First-principles data

formula  space group  functional  average imaginary part of the interband relative permittivity (800–2500 nm)
BiLaSr  I4/mmm  r2SCAN+rVV10  9.6